Simulation summary

Q: What does r2SCAN give for NaYZrSbBr [I4/mmm, no. 139]?
A: The density is 5.05 g/cm³, the energy above competing phases is 112 meV/atom and the states at Fermi level is 0.47 per eV per atom.

Task: estimate the r2SCAN result for an ilmenite-type magnesium metasilicate(0001) slab.
Answer: surface energy 1.22 J/m2